Compound  Symmetry  Method  Remark  Formation enthalpy [eV atom⁻¹]
Ca3Mg2Al7  C2/m  r²SCAN  doubtful: it includes the strain energy of another functional's geometry  -0.25